First-principles data

hexagonal Ca(SH)I (No. 186); r²SCAN shifted to the HSE06 gap+SOC; refractive index extrapolated to infinite wavelength: 1.89; optical dielectric constant: 3.59; refractive index at 589 nm: 1.94; long-wavelength Δn: 0.004; birefringence value (Δn) at λ = 589 nm: 0.009; Abbe no.: 26
tetragonal CuMg30NbO32 (No. 123); r2SCAN; electron band mass: 10.00 m_0
trigonal LiTlHgF6 (No. 163); r2SCAN; volume per atom: 14 A^3/atom
rhombohedral Cd2ZnTeO6 (No. 146); r2SCAN; E_hull: 41 meV/atom; cohesion energy: 3.63 eV atom⁻¹; theoretical density: 7.24 g/cm^3; SOC-corrected formation energy: -1.325 eV atom⁻¹